Formula, Case, Functional, Remark, Relative change in ideal tensile strength σ_max from the clean-boundary value [%]
fcc Cu Σ5(210)[001] STGB (Al on a host site at the boundary), "coverage of 1 Al per 0.14 nm² of grain boundary, strained in tension perpendicular to the boundary at 0 K without Poisson contraction, 30-site bicrystal supercell with a smallest lateral dimension of 3.6 Å and boundaries separated by 12 Å", PBEsol, not checked against measurements; too small to tell from the scatter between runs, -5.8
Pb substituting for Al at the Σ9 (221)[1-10] symmetric tilt grain boundary in fcc Al, "one Pb atom per 0.48 nm² of boundary, pulled along its normal at 0 K with the lateral lattice held, 80-site bicrystal 5.6 Å across at its narrowest with boundaries 14 Å apart", RPBE, not checked against measurements; the boundary with Pb rearranged before its highest stress; the clean boundary rearranged before its highest stress, -22.5